Q: What does DFT (r2SCAN) give for the P_{In}–Mg_{In} center in zinc-blende InP (charge -1, C1 symmetry, local vibrational mode: the 14th highest of 14 found about its light atoms, in a phonon gap) (remark: further local modes may be missing)?
A: The displacement angle θ relative to ⟨110⟩ (defect Mg) is 13 °.

Task: estimate the DFT (r2SCAN) result for the P_{i} defect in zinc-blende GaP (charge -1, C2 symmetry, local vibrational mode: the 2nd highest of 4 found about its light atoms).
Answer: displacement angle θ relative to ⟨110⟩ (defect P) 9 °